tetragonal hafnia
functional: MS2
remark: doubtful: it includes the strain energy of another functional's geometry
energy relative to the P21/c phase: 50.35 meV per atom

zirconium diselenide (ZrSe2) (Pca2_1)
functional: DFT-LDA
remark: doubtful: it includes the strain energy of another functional's geometry
energy relative to the P21/c phase: 35.51 meV per atom

zirconium(IV) sulfide (ZrS2) (Fm-3m)
functional: GFN1-xTB (tight binding)
energy relative to the P21/c phase: 81.37 meV per atom